Calculated properties

[DFT (r2SCAN)] Gd2Ge2O7 (Fd-3m): compression modulus = 210 GPa